formula & symmetry & system & functional & result \\
\hline
Zn$_{16}$MoSi$_{15}$N$_{32}$ & P1 & - & r2SCANh & mass density 5.03 g cm⁻³ \\
RbKSi$_4$O$_9$ & P$\bar{1}$ & - & HSE06 hybrid DFT & calculated band gap 5.65 eV \\
yttrium cobalt germanide (YCo$_3$Ge$_2$) & P6/mmm & - & r2SCAN meta-GGA & mass density 7.96 g cm⁻³; energy above the lowest-energy combination of other phases 115 meV/atom; E$_{coh}$ 4.69 eV per atom; N(E$_F$) 0.39 per eV per atom \\
TlAuS2 & P4bm & - & HSE06 hybrid DFT & magnetization M 0.00 Bohr magnetons per atom \\
HfGe$_3$O$_8$ & P2/c & - & HSE06 hybrid DFT & calculated lowest direct bandgap 4.76 eV \\
BeGaSiN$_3$ & Cc & - & HSE06 hybrid DFT & calculated band gap 5.77 eV \\
lithium zirconium nitride (LiZr$_2$N$_3$) & Immm & (011)-oriented surface & r2SCAN meta-GGA & E$_{surf}$ 1.29 J/m2 \\
W-Co-Zn compound WCo$_2$Zn & Fm$\bar{3}$m & - & r2SCAN meta-GGA & mass density 12.38 g cm⁻³; energy above the lowest-energy combination of other phases 67 meV/atom; E$_{coh}$ 4.67 eV per atom; N(E$_F$) 0.21 per eV per atom \\